With rev-vdW-DF2, we obtain for the reaction MoO2(acac)* → MoO(acac)* + O* on Mo(111) (acac: acetylacetonate) a length of the breaking Mo-O bond in the transition state of 2.81 Å, an abs(ν<sub>imag</sub>) at the TS, rigid slab of 157 cm^-1, a transition-state net Bader charge of the adsorbate of -2.78 e and a ZPE correction to the forward barrier of -0.06 eV.